Q: What does r2SCAN+rVV10 give for Cs2SiS3 (No. 12)?
A: The bulk over shear modulus is 2.34, the longitudinal sound speed is 3.03 km/s, the transverse sound speed is 1.58 km/s, the mean sound speed is 1.77 km/s, the Debye temperature is 165 K and the minimum lattice thermal conductivity is 0.34 W/(m K).